Simulation summary

Q: What does SevenNet-0 (machine-learned potential) give for KTiF2Br2 (space group P4/mmm)?
A: The highest Gamma-point phonon wavenumber of the calculated cell is 384.9 cm^-1.

Task: estimate the r2SCAN+rVV10+SOC result for trigonal In3 N1 P2 (space group P3m1).
Answer: ΔHf -0.12 eV atom⁻¹

Task: estimate the SevenNet-l3i5 (machine-learned potential) result for Ga2Si2O7 (space group C2/m) (remark: without LO-TO splitting).
Answer: top zone-centre optical mode 1191 cm^-1

Task: estimate the rigid-ion Morse (force field) result for cubic Ba2 O6 Ti1 Zr1 (space group Fm-3m) (-1.5% axial strain in the [111] direction).
Answer: volume per atom 13.6 Å³/atom

Q: What does r2SCAN meta-GGA give for tetragonal Ag1 In1 Mg2 S4 (space group I-42m)?
A: The electron band mass is 0.24 m_0.

Q: What does PBEsol+U give for LiAg3TiSe2S2 (space group Cmm2)?
A: The computed Eg is 1.31 eV.

Task: estimate the r2SCAN meta-GGA result for SrCu2Sn2 (space group C2/m) (+2% uniaxial strain along [001], other dimensions held).
Answer: computed Eg 0.00 eV

Task: estimate the HISS+SOC result for tetragonal B2 Mg1 Ni2 (space group I4/mmm).
Answer: electronic density of states near the Fermi level (within about 0.2 eV) 0.380 states/eV per atom

Task: estimate the DFT (PBEsol) result for trigonal Hg5 Mg1 Se4 Te2 (space group P31m).
Answer: GH 13.11 GPa, Hill-averaged Young's modulus 35.92 GPa, elastic tensor component C11 63.94 GPa, elastic tensor component C12 40.24 GPa, elastic tensor component C13 32.54 GPa and elastic tensor component C33 76.73 GPa

Task: estimate the r2SCAN meta-GGA result for rutile RuO₂ ((001) in-plane biaxial strain of -0.75%).
Answer: lattice strain Δd/d0 of the (001) planes 0.541 %

As measured, Pb (Fm-3m) has a shear modulus of 5.59 GPa (293 K, typical value), a Poisson's ratio of 0.425, a longitudinal speed of sound of 1.96 km/s (298 K) and a transverse speed of sound of 0.7 km/s (isotropic). As measured, Pb (fcc, Fm-3m) has a Young's modulus of 16 GPa (298 K).
Q: What does PET-OMAD-S (machine-learned potential) give for hcp Pb (hcp (A3) input geometry)?
A: The GH is 7.54 GPa, the Hill-averaged Young's modulus is 21.26 GPa, the E − E_fcc is 6.79 meV per atom, the polycrystalline Poisson's ratio ν (Hill average) is 0.410, the polycrystalline longitudinal elastic wave velocity vl is 2.080 km s⁻¹ and the vt (polycrystal) is 0.811 km s⁻¹.

Q: What does vdW-DF2 give for rhombohedral Mn1 O3 Pt1 (space group R-3) (remark: doubtful)?
A: The hole eff. mass (directional harmonic avg.) is 2.317 m_0.

Task: estimate the DFT (PBEsol) result for tetragonal B1 Ga2 P3 (space group I-4m2).
Answer: vt (polycrystal) 4.145 km s⁻¹ and elastic-constant Debye temperature TD 532.3 K

Task: estimate the SevenNet-0 (machine-learned potential) result for hexagonal Ge5 Mg1 (space group P-62m).
Answer: lowest zone-center optical phonon frequency (negative if imaginary) -54.38 cm^-1

Q: What does DFT (PBEsol) give for cubic Co3 Mn4 Pd1 (space group Im-3m)?
A: The elastic tensor component C44 is 121.1 GPa, the largest local magnetic moment (spin contribution) is 3.110 μ_B, the polycrystalline Poisson's ratio ν (Hill average) is 0.290, the polycrystalline longitudinal elastic wave velocity vl is 6.110 km s⁻¹, the vt (polycrystal) is 3.323 km s⁻¹ and the elastic-constant Debye temperature TD is 482.0 K.

Q: What does SCAN0 give for MgCd2Zn5Te8 (space group P3m1)?
A: The computed Eg^dir is 2.712 eV.

Q: What does DFT (PBEsol) give for monoclinic Ga1 In3 N3 Sb1 (space group Pm)?
A: The volume per atom is 18.9 Å³/atom.

Q: What does HSE06 hybrid DFT give for CuAl2 (space group Cmcm)?
A: The electronic density of states near the Fermi level (within about 0.2 eV) is 0.297 states/eV per atom.

Q: What does DFT (PBEsol) give for rhombohedral Ge1 Sb1 Si6 (space group R3)?
A: The theoretical density is 3.821 g/cm^3, the average nearest-neighbour interatomic distance is 2.399 Å, the lattice parameter a is 9.740 Å, the cell length c is 5.759 Å and the average of the 5 shortest interatomic distances from the Sb site is 2.725 Å.

Task: estimate the r2SCAN meta-GGA result for cubic As3 Ga4 P1 (space group P-43m) (remark: without LO-TO splitting).
Answer: top zone-centre optical mode 343 cm^-1

Task: estimate the r2SCAN meta-GGA result for tetragonal Ga4 In1 N5 (space group I-4m2).
Answer: electron band mass 0.14 m_0

Q: What does HSE06 hybrid DFT give for tetragonal Ag1 Au1 Sn1 (space group I4mm) (remark: doubtful: it includes the strain energy of another functional's geometry)?
A: The ΔE (vs. F-43m phase) is 10.67 meV per atom.

Task: estimate the PET-OMat-S+D3(BJ) (machine-learned potential) result for rhombohedral Ba1 Br1 Ca1 P1 (space group R3m).
Answer: ΔHf -1.68 eV atom⁻¹

Task: estimate the PET-OMat-S (machine-learned potential) result for PtCuAl (space group Imm2).
Answer: ΔHf -0.60 eV atom⁻¹